Computed values

* orthorhombic ordered Sn₀.₂Ge₀.₄Si₀.₄ in Imm2, #44, +3% uniaxial strain along [100]: r2SCAN DOS within ~0.2 eV of EF 0.022 states/eV per atom, E(ε) − E(0) 8.051 meV/atom, uniaxial stress σ (positive in tension) 3.541 GPa
* cubic YCuO₃ (yttrium copper oxide) in Pm3̄m, #221: PBEsol+SOC DOS within ~0.2 eV of EF 0.204 states/eV per atom
* cubic V-Co compound VCo in Pm3̄m, #221, +3% uniaxial strain along [111]: LDA DOS within ~0.2 eV of EF 1.490 states/eV per atom, average Fermi velocity 2.388 10⁵ m/s, spin polarization P close to the Fermi level 29.37 %, maximum local spin moment 1.064 Bohr magnetons, E_MCA (positive: easy axis, negative: easy plane) 0.000 meV/atom, E_MCA/V (easy axis positive) 0.000 MJ/m³
* tetragonal Ca-Au-Zn-Ga compound CaAuZn₂Ga in I4mm, #107: rSCAN DOS within ~0.2 eV of EF 0.438 states/eV per atom
* TaCo2 in Cmcm: PBEsol DOS within ~0.2 eV of EF 1.033 states/eV per atom
* Pd2Ni2GeTa in P4mm: LDA DOS within ~0.2 eV of EF 0.435 states/eV per atom
* monoclinic Lu₆TeSSe in Cm, #8: mBEEF DOS within ~0.2 eV of EF 0.622 states/eV per atom
* trigonal FeCoSi (iron cobalt silicide) in P3m1, #156: PBEsol+SOC DOS within ~0.2 eV of EF 0.680 states/eV per atom, maximum local spin moment 2.596 Bohr magnetons, maximum absolute m_orb over all atomic sites 0.058 Bohr magnetons